Calculated properties

At the optB88-vdW level, PtCu3 (Pm-3m) shows a density of states N(E) averaged over approximately EF ± 0.2 eV of 0.406 states/eV per atom.

According to PBE, the (110) surface of B2 RuTi (Pm-3m) (6.5 Å film) has a density of states N(E) averaged over approximately EF ± 0.2 eV of 0.758 states/eV per atom.